Computed values

crystal	space group	system	functional	remark	result
intermediate of the gas-phase ligand exchange Ir(acac)(CO)2 + TiCl4 → IrCl(CO)2 + Ti(acac)Cl3	-	singlet, with both the old and the new bonds; acac: acetylacetonate	PW6B95-D3(BJ)//ωB97X-D3(BJ)	not checked against measurements	enthalpy at 298 K relative to the separated reactants -57.4 kJ/mol
adsorbate-free Co (0001) facet	-	surface Co atom (bonded to 9 Co, and to C and O of the adsorbate; 0.1 Å above the adsorbate-free surface's top heavy atom) beside intact adsorbed acetone, coverage 1.19 per nm²	r2SCAN+rVV10	-	shortest bond length Co-Co 2.42 Å; longest bond length Co-Co 2.57 Å; bond length Co-C (to the adsorbate) 2.02 Å; bond length Co-O (to the adsorbate) 2.06 Å
SiH₃ adsorbed on Rh(111) already carrying 11.9 F adatoms per square nanometre	-	1.01 nm² cell	optB88-vdW//rev-vdW-DF2	the same calculation in rev-vdW-DF2 missed its lab check on clean surfaces; an adsorbed state may be short-lived	formation energy (against SiH4(g) and H2(g)) -0.45 eV
amorphous SiO2 on monolayer MoS2	-	Si atom (bonded to 3 O at 1.62 to 1.66 Å and 1 Si at 2.35 Å; 1.6 Å from the defect's centre; 3.1 Å into the amorphous SiO2 from the interface) at an O vacancy (charge 0; 1.8 Å into the amorphous SiO2 from the interface) in a stack	HSE06 ΔSCF on HSE06+D3(BJ) geometries	atoms' shifts narrowly missed their lab check; one small model of the interface; the frozen core made Si's shifts 12% too large in test molecules	core-level Si 2p binding-energy shift (relative to the mean line inside the amorphous SiO2 without the defect) -0.85 eV
3C-SiC	F-43m	B on C's site next to B on Si's site, 3C polytype, charge +1, spin 1/2, about Cs symmetry, nucleus: B with 3 C at 1.64 Å, part of the defect, 2.51 Å from the atom with the most spin	HSE06	probably depends on the cell's size	quadrupole coupling eQVzz/h of ¹¹B 3.90 MHz; field-gradient asymmetry η 0.04; net spin on the atom (in its Voronoi cell) 0.003 electrons; net p spin on the atom (in its PAW sphere) 0.003 electrons
Ge(111), with one H on each top Ge atom, after adsorbing 6.4 H per nm²	-	1.25 nm² cell	r2SCAN+rVV10	a rebuilt layer, which a real surface needn't reach	mean Bader charge before the modification (surface Ge bonded to 1 H of the added atoms) 0.00 e; mean Bader charge after the modification (surface Ge bonded to 1 H of the added atoms) 0.30 e; mean length of the intact back bonds to Ge before the modification (surface Ge bonded to 1 H of the added atoms) 2.442 Å; mean length of the intact back bonds to Ge after the modification (surface Ge bonded to 1 H of the added atoms) 2.427 Å
gas-phase oxidative addition of SiH₂Cl₂ to Cu(acac) to form CuH(SiHCl₂)(acac)	-	acac: acetylacetonate	ωB97X-D3(BJ)	a species has a lower, rearranged form; a species is a high-lying triplet, not what would really form	Si-H distance (broken bond, in the product) 2.82 Å; Si-H Mayer bond order (broken bond, in the product) 0.03; Cu-Si distance (new bond in the product) 2.54 Å; Cu-Si Mayer bond order (new bond in the product) 0.41; Cu-H distance (new bond in the product) 1.53 Å; Cu-H Mayer bond order (new bond in the product) 0.85
pristine (101̄0)-oriented slab of wurtzite-phase ZnO	-	W atom (in F4W; bonded to 4 F, and to 2 O of the surface) of the adsorbed product of the step WF5* → WF4* + F* (earlier: WF6 dissociates at its bond to F), coverage 0.75 per nm²	r2SCAN on r2SCAN+rVV10 geometries	the product may have lower forms	Bader charge of W (ground state) 3.23 e
interstitial O near the interface of HfSiO4 on Si(001)	-	0.5 Å into the Si from interface 2, the lower (001) face of Si against HfSiO4, bonded to 3 Si at charge +2, bonded to 2 Si at charge -2, Fermi level at the VBM of Si, against O2 molecules	r2SCAN	one site in one model; not checked against measurements	formation energy (charge 0) -4.00 eV
amorphous In-Ga-Zn oxide (In:Ga:Zn = 2:1:2)	-	O atom (bonded to 3 In and 1 Zn; 2.49 Å from the defect) at an O vacancy (charge +2; the missing O was bonded to 3 In; nearest metals In at 2.3 Å, In at 2.4 Å, In at 2.5 Å, Zn at 3.2 Å and In at 3.4 Å)	r2SCAN	not checked against measurements; a learned potential made the glass; includes a lasting rearrangement of the glass; without the cell's charged background, about 0.2 eV higher per unit of positive charge; with the core hole its sign may differ	initial-state O 1s binding-energy shift (relative to its element's mean in the defect-free film) 1.00 eV; initial-state O 1s binding-energy shift (relative to the same atom without the defect) 0.59 eV
α-Al₂O₃(0001) (hydroxylated, bridging OH: 15.3 nm⁻²)	-	band of the O-H stretch of hydrogen-bonded OH bonded to two Al (one mode per cell) at the reacting site after the step O-H* + Ru(EtCp)2 → O-Ru(EtCp)* + EtCpH, 1.4 nm² cell	r2SCAN+rVV10	the product may have lower forms	mean length of the stretching bonds 0.962 Å; Cartesian force constant between the bond's two atoms (along the bond) 47.5 eV/Å²; hydrogen-bond length from H to O 1.96 Å
a-In-Ga-O (cation ratio In:Ga = 3:1)	-	O atom (bonded to 3 In at 2.01 to 2.14 Å) (the lower in coupling of 2 such), defect-free, quenched sample 7	LAK on r2SCAN geometries	such values missed their lab check; a learned potential made the glass	quadrupole coupling C_Q of ¹⁷O 3.86 MHz
wurtzite AlN	P63mc	Ti on Al's site next to Zr on Al's site, charge 0, spin 1, about Cs symmetry	DD-PBE0 on HSE06 geometries	the ground state is unsure	net spin on all the Al atoms 0.19 electrons; net spin on all the N atoms 0.32 electrons; net spin on all the Ti atoms 1.09 electrons; net spin on all the Zr atoms 0.40 electrons
monoclinic zirconium dioxide	P2₁/c	pair made of a H interstitial defect and Ca at the Zr position, charge 0, spin 1/2, about C1 symmetry	PBEsol on HSE06 geometries	this charge is never the stable one	net spin on all the Ca atoms 0.01 electrons; net spin on all the H atoms 0.00 electrons; net spin on all the O atoms 1.02 electrons; net spin on all the Zr atoms -0.03 electrons
rock-salt SrO with 8 Ba for Sr in 16 formula units	-	one quasi-random cell, stress-free, space group P1	r2SCAN+rVV10	not checked against measurements	effective coordination number of Sr 5.9; largest displacement of Sr from its ideal site 0.07 Å; largest displacement of O from its ideal site 0.15 Å
amorphous In-Ga-Zn oxide (In:Ga:Zn = 3:2:1)	-	O atom (bonded to 2 Ga and 1 Zn; 3.06 Å from the defect) at an O vacancy (charge +2; the missing O was bonded to 2 In, 1 Ga and 1 Zn; nearest metals In at 2.5 Å, Zn at 2.5 Å, In at 2.6 Å, Ga at 3.1 Å and Ga at 3.1 Å)	LAK on r2SCAN geometries	such values missed their lab check; a learned potential made the glass	quadrupole coupling C_Q of ¹⁷O 5.16 MHz
gas-phase dissociative ionization e⁻ + MgPh2 → MgPh + Ph⁺ + 2 e⁻	-	-	r2SCAN-D4//ωB97X-D3(BJ)	not checked against measurements	thermochemical threshold energy at 0 K 10.99 eV
gas-phase dissociative electron attachment e⁻ + InCl2(hmds) → InCl(hmds)⁻ + Cl	-	hmds: bis(trimethylsilyl)amido	ωB97M-V//ωB97X-D3(BJ)	not checked against measurements	thermochemical threshold energy at 0 K 0.94 eV
α-cristobalite SiO₂ (101) with silanol number α_OH = 4.9 nm⁻² (single silanols)	-	Cl atom (bonded to Al; accepting 2 H bonds from O) of intact adsorbed [AlMe2Cl]2, coverage 0.61 per nm²	HSE06 ΔSCF on r2SCAN+rVV10 geometries	its lab check passed, but had no case like this; partly dissociated, with a bond stretched by over 18%	core-level Cl 2p3/2 binding energy (from the vacuum level of the adsorbate-free surface, calibrated to one measured line) 204.72 eV
reactant-side complex (gas-phase ligand exchange, ReCl₅ + SiH₂I₂ → ReCl₄I + SiH₂ClI)	-	triplet	ωB97X-V	-	Si-Cl distance (bond that the reaction forms) 3.39 Å; Si-Cl Mayer bond order (bond that the reaction forms) 0.05
(2×1) Si(100) with one hydrogen atom chemisorbed on each atom of the surface dimers	-	etch step (*Si)2(*SiH)Si• + CH2F2(g) → (*Si)2(*SiH)SiF + CH2F(g) (the dangling bond taking F from CH2F2), 1.18 nm² cell	transition-state theory on rev-vdW-DF2//r2SCAN+rVV10	r2SCAN+rVV10 missed its lab check on barriers; semilocal DFT tends to lower or remove radicals' barriers	log10 of the rate of crossing the barrier in s⁻¹ (from the gas at 1 Torr, per free site, 25 °C) -7.8; log10 of the rate of crossing the barrier in s⁻¹ (from the gas at 1 Torr, per free site, 250 °C) -3.2; log10 of the rate of crossing the barrier in s⁻¹ (from the gas at 1 Torr, per free site, 600 °C) -0.5; log10 of the rate constant of crossing the barrier in s⁻¹ (from the adsorbed state, 25 °C) -0.1; log10 of the rate constant of crossing the barrier in s⁻¹ (from the adsorbed state, 250 °C) 5.4
ruthenium metal	P6₃/mmc	randomly placed Ge atoms on Ru sites, 6.2 per 100 lattice sites, atoms at rest, averaged over directions	PBEsol + Kubo-Greenwood	-	residual resistivity 50.5 μΩ cm; residual resistivity per defect concentration 8.1 μΩ cm per % of sites
cubic indium(III) oxide	-	pair made of Ti at the In position and Si at the In position, charge +2, C1 symmetry, local vibrational mode: the highest of 5 found about its light atoms, mainly a stretch of O-Si	PBEsol at r2SCAN's lattice	its lab check passed, but had no case like this	harmonic wavenumber 757 cm-1
regular Si-N bond near the interface of nitrided SiO₂ on the polar faces of 4H-SiC	-	0.3 Å into the amorphous SiO2 from interface 1, the Si face, (0001), of 4H-SiC against nitrided SiO2, total charge 0, reaction: Si-N + NH3 → Si-NH2 + H-N	r2SCAN	one path at one site in one model; more than one step, with one saddle converged; only H's modes are counted, with one too many at the saddle; not checked against measurements	zero-point correction to the forward barrier (with hydrogen) -0.031 eV; zero-point correction to the forward barrier (with deuterium) -0.022 eV; zero-point correction to the reverse barrier (with hydrogen) 0.009 eV; zero-point correction to the reverse barrier (with deuterium) 0.007 eV; zero-point correction to the reaction energy (with hydrogen) -0.040 eV; zero-point correction to the reaction energy (with deuterium) -0.028 eV